Computed values

According to DFT (r2SCAN), ScZrCoCu (F-43m) has a net magnetic moment μ of 0.11 μB/atom. At the r2SCAN+U level, Ag1 F6 Pu1 (R3̄, #148) shows a net magnetic moment μ of 0.38 μB/atom. At the r2SCAN+U level, AgNiF3 (Cmcm) shows a net magnetic moment μ of 0.00 μB/atom. According to r2SCAN+rVV10, AlCrTe4 (P2/m) has a net magnetic moment μ of 0.00 μB/atom. According to DFT (r2SCAN), Cr1 O1 S6 Y4 (Pmn2₁, #31) has a net magnetic moment μ of 0.00 μB/atom. At the DFT (r2SCAN) level, Al1 Mo4 S8 (F4̄3m, #216) shows a net magnetic moment μ of 0.08 μB/atom. At the DFT (r2SCAN) level, C1 Cr1 Ga1 Ti1 (P6₃mc, #186) shows a net magnetic moment μ of 0.00 μB/atom. At the DFT (r2SCAN) level, Bi2 Pd1 Ti4 (I4/mcm, #140) shows a net magnetic moment μ of 0.00 μB/atom.